First-principles data

HSE predicts that substitutional C on the O site near the amorphous Al₂O₃/bixbyite In₂O₃(001) interface (6.2 Å into the bixbyite In2O3 from interface 1) (remark: one site in one model; a nearby site is lower; a lower state of another sort isn't counted; includes a wider rearrangement of the stack; an unsure charge correction; its depth differs with its charge; this method missed its lab check) has a thermodynamic charge transition level ε(+6/+4) above the valence-band maximum of bixbyite In₂O₃ of 2.45 eV.